Relaxed structures from a DFT study of C on B's site next to Si on B's site in BN (F-43m)

They can include metastable forms, forms that only their symmetry keeps from distorting, and reference structures, such as a clean host or a free molecule. Many lattices were held, and may come from another functional. Learned potentials proposed many of the starting structures, and made any amorphous part.

A supercell with the defect (106 B, 1 C, 108 N and 1 Si atoms, charge +1, net moment 1 μB), relaxed in HSE06:
216
Lattice="0 10.8294 0 -10.8294 0 0 0 0 10.8294" pbc="T T T"
B -5.411 9.009 0.001
B -7.215 10.828 0.001
N -9.92 0.909 0.897
N -6.304 0.892 0.902
N -2.695 0.921 0.89
N -8.118 2.705 0.901
N -4.512 2.707 0.899
N -0.897 2.713 0.896
N -9.927 4.514 0.899
N -6.321 4.509 0.902
N -2.707 4.503 0.888
N -8.128 6.315 0.9
N -4.518 6.324 0.907
N -0.896 6.33 0.887
N -9.923 8.126 0.898
N -6.335 8.121 0.891
N -2.689 8.182 0.887
N -8.123 9.93 0.899
N -4.45 9.937 0.893
N -0.882 9.941 0.888
C -3.402 9.227 1.602
B -9.021 0.005 1.8
B -1.767 0.039 1.777
B -10.819 1.814 1.798
B -7.218 1.801 1.804
B -3.606 1.812 1.798
B -9.026 3.605 1.803
B -5.421 3.604 1.8
B -1.801 3.605 1.798
B -10.822 5.415 1.801
B -7.239 5.399 1.806
B -3.616 5.385 1.768
B -9.024 7.219 1.802
B -5.478 7.211 1.804
B -1.767 7.231 1.78
B -10.812 9.036 1.793
B -7.229 9.027 1.802
B -5.411 10.828 1.82
N -2.646 6.263 2.638
N -2.689 9.943 2.647
N -8.124 0.905 2.706
N -4.511 0.901 2.705
N -0.89 0.915 2.7
N -9.925 2.706 2.705
N -6.319 2.703 2.706
N -2.707 2.708 2.704
N -8.134 4.501 2.708
N -4.516 4.509 2.707
N -0.892 4.503 2.704
N -9.928 6.317 2.706
N -6.356 6.286 2.712
N -8.126 8.121 2.708
N -4.72 8.096 2.734
N -0.895 8.128 2.702
N -9.923 9.932 2.703
N -6.335 9.938 2.708
B -10.817 0.012 3.604
B -7.23 0.006 3.61
B -3.626 0.001 3.601
B -9.025 1.805 3.608
B -5.42 1.805 3.611
B -1.802 1.808 3.604
B -10.823 3.602 3.609
B -7.234 3.596 3.612
B -3.612 3.603 3.609
B -9.03 5.407 3.612
B -5.463 5.372 3.614
B -1.774 5.384 3.611
B -10.819 7.218 3.611
B -7.241 7.209 3.62
Si -3.651 7.225 3.604
B -9.024 9.027 3.61
B -5.478 9.025 3.618
B -1.767 9.049 3.598
N -9.925 0.905 4.51
N -6.32 0.902 4.512
N -2.708 0.894 4.498
N -8.128 2.701 4.514
N -4.514 2.704 4.511
N -0.903 2.705 4.51
N -9.931 4.508 4.514
N -6.338 4.489 4.519
N -2.709 4.509 4.513
N -8.135 6.31 4.52
N -0.901 6.317 4.512
N -9.928 8.123 4.512
N -6.356 8.117 4.543
N -8.128 9.929 4.514
N -4.518 9.922 4.505
N -0.896 9.942 4.5
N -4.584 6.228 4.601
N -2.646 8.191 4.566
B -9.025 0.002 5.415
B -5.422 0.002 5.416
B -1.803 0.008 5.412
B -10.828 1.806 5.414
B -7.224 1.802 5.417
B -3.612 1.802 5.412
B -9.028 3.605 5.418
B -5.422 3.596 5.422
B -1.802 3.603 5.417
B -10.826 5.409 5.421
B -7.236 5.406 5.424
B -9.03 7.217 5.422
B -1.774 7.218 5.446
B -10.822 9.028 5.415
B -7.239 9.023 5.43
B -3.616 9.061 5.444
B -3.616 5.372 5.457
B -5.463 7.215 5.458
N -8.123 0.901 6.318
N -4.513 0.902 6.315
N -0.902 0.905 6.312
N -9.928 2.706 6.317
N -6.321 2.701 6.321
N -2.707 2.704 6.314
N -8.128 4.507 6.322
N -4.516 4.491 6.338
N -0.904 4.511 6.318
N -9.931 6.315 6.321
N -6.338 6.31 6.34
N -2.709 6.316 6.321
N -8.134 8.121 6.328
N -4.516 8.122 6.32
N -0.892 8.125 6.327
N -9.927 9.93 6.315
N -6.321 9.927 6.32
N -2.707 9.941 6.326
B -10.826 0.004 7.215
B -7.22 0.001 7.222
B -3.609 0.011 7.224
B -9.024 1.805 7.22
B -5.417 1.802 7.222
B -1.802 1.808 7.216
B -10.828 3.609 7.22
B -7.223 3.605 7.224
B -3.611 3.599 7.23
B -9.028 5.412 7.224
B -5.422 5.407 7.233
B -1.802 5.412 7.226
B -10.823 7.22 7.228
B -7.234 7.218 7.233
B -3.612 7.22 7.226
B -9.026 9.026 7.224
B -5.421 9.029 7.225
B -1.801 9.031 7.224
N -9.924 0.905 8.119
N -6.316 0.901 8.124
N -2.704 0.91 8.118
N -8.122 2.706 8.123
N -4.512 2.704 8.125
N -0.901 2.71 8.119
N -9.928 4.512 8.123
N -6.321 4.508 8.128
N -2.707 4.515 8.125
N -8.128 6.315 8.128
N -4.514 6.318 8.125
N -0.903 6.319 8.124
N -9.925 8.124 8.123
N -6.319 8.123 8.126
N -2.707 8.125 8.121
N -8.118 9.928 8.124
N -4.512 9.93 8.122
N -0.897 9.933 8.116
B -9.019 0.004 9.022
B -5.412 0.002 9.024
B -1.795 0.012 9.011
B -10.824 1.81 9.019
B -7.218 1.804 9.025
B -3.606 1.811 9.018
B -9.024 3.61 9.024
B -5.417 3.607 9.027
B -1.802 3.613 9.021
B -10.828 5.416 9.024
B -7.224 5.412 9.028
B -3.612 5.417 9.027
B -9.025 7.221 9.025
B -5.42 7.218 9.025
B -1.802 7.225 9.022
B -10.819 9.031 9.015
B -7.218 9.025 9.028
B -3.606 9.031 9.017
N -8.116 0.902 9.927
N -4.507 0.911 9.918
N -0.896 0.91 9.919
N -9.924 2.71 9.925
N -6.316 2.705 9.928
N -2.704 2.711 9.919
N -8.123 4.511 9.928
N -4.513 4.514 9.927
N -0.902 4.517 9.924
N -9.925 6.319 9.924
N -6.32 6.317 9.927
N -2.708 6.331 9.936
N -8.124 8.123 9.924
N -4.511 8.124 9.928
N -0.89 8.129 9.914
N -9.92 9.932 9.92
N -6.304 9.927 9.937
N -2.695 9.939 9.908
B -10.813 0.012 10.817
B -3.588 0.033 10.796
B -9.019 1.808 10.826
B -5.412 1.805 10.827
B -1.795 1.818 10.817
B -10.826 3.614 10.825
B -7.22 3.607 10.828
B -3.609 3.605 10.819
B -9.025 5.414 10.827
B -5.422 5.414 10.827
B -1.803 5.417 10.821
B -10.817 7.225 10.817
B -7.23 7.219 10.823
B -3.626 7.228 10.828
B -9.021 9.029 10.824
B -1.767 9.052 10.79
